Computed values

amorphous WO3 with 4.1 OH per nm² (a model of tungsten's native oxide), carrying the product of O-H* + MoOCl4 → O-MoOCl3* + HCl, reaction MoOCl3* + H2 → MoHOCl2* + HCl, 1.46 nm² cell, gas at 10 Pa | transition-state theory on r²SCAN+rVV10 (remark: not checked against measurements; one patch of a glass that a learned potential made; the precursor's own reaction is doubtful; the reference surface relaxed to a lower form) | common logarithm of k$_{des}$ in s⁻¹ for the volatile product at 250 °C: 11.9 | log10 of the reactive uptake coefficient at 250 °C: -14.7
chlorinated monoclinic HfO2(-111), with 2.3 terminal Cl and 6.9 bridging Cl per nm², reaction Ru(dmbd)(CO)3 → Ru(dmbd)(CO)2* + CO (Ru(dmbd)(CO)3 = tricarbonyl(2,3-dimethylbutadiene)ruthenium), 1.31 nm² cell, gas at 10 Pa | transition-state theory on optB88-vdW//r²SCAN+rVV10 (remark: not checked against measurements; includes the strain of a crowded layer) | common logarithm of k$_{des}$ in s⁻¹ for the volatile product at 250 °C: 12.7
non-crystalline SiO$_2$ with 4.1 surface OH groups per square nanometer, reaction [C4H9O3P]H* + Ru(EtCp)(dmpd) → [C4H9O3P]Ru(EtCp)* + Hdmpd (Ru(EtCp)(dmpd) = (2,4-dimethylpentadienyl)(ethylcyclopentadienyl)ruthenium) at a full inhibitor layer of butylphosphonic acid (bound by BuPO3H2 + OH* → PC4H10O3* + H2O; 3.4 per nm²), 1.45 nm² cell, gas at 10 Pa | transition-state theory on HSE06-D3(BJ)//r²SCAN+rVV10 (remark: not checked against measurements; one patch of a glass that a learned potential made; the separated products may be too high; the slab has a lower form; with estimated vibrations) | common logarithm of k$_{des}$ in s⁻¹ for the volatile product at 250 °C: 5.7
non-crystalline Al$_2$O$_3$ with 7.2 surface OH groups per square nanometer, reaction O-H* + GaCl3 → O-GaCl2* + HCl at a full inhibitor layer of (dimethylamino)trimethylsilane (bound by SiMe3(NMe2) + H* → SiC3H9* + C2H7N; 2.7 per nm²), 1.11 nm² cell, gas at 10 Pa | transition-state theory on r²SCAN+rVV10 (remark: not checked against measurements; one patch of a glass that a learned potential made; the slab has a lower form; with estimated vibrations) | common logarithm of k$_{des}$ in s⁻¹ for the volatile product at 250 °C: 12.5
non-crystalline Ta$_2$O$_5$ with 4.7 surface OH groups per square nanometer, reaction O-H* + Ru(EtCp)(dmpd) → O-Ru(EtCp)* + Hdmpd (Ru(EtCp)(dmpd) = (2,4-dimethylpentadienyl)(ethylcyclopentadienyl)ruthenium), 1.27 nm² cell, gas at 10 Pa | transition-state theory on HSE06-D3(BJ)//r²SCAN+rVV10 (remark: not checked against measurements; one patch of a glass that a learned potential made; the slab has a lower form) | common logarithm of k$_{des}$ in s⁻¹ for the volatile product at 250 °C: 3.5
bare Ru(0001) surface, reaction [C4H10O3P]H* + Hf(NEtMe)4 → [C4H10O3P]Hf(NEtMe)3* + HNEtMe (Hf(NEtMe)4 = tetrakis(ethylmethylamido)hafnium) at a full inhibitor layer of butylphosphonic acid (bound by BuPO3H2 → PC4H10O3* + ½ H2; 5.7 per nm²), less one molecule per cell,, 1.57 nm² cell, gas at 10 Pa | transition-state theory on rev-vdW-DF2//r²SCAN+rVV10 (remark: not checked against measurements; a chelated product may be lower; a product has no bond to the surface, and might desorb; the reference layer relaxed to a lower form; the separated products may be too high; with estimated vibrations) | common logarithm of k$_{des}$ in s⁻¹ for the volatile product at 250 °C: 12.2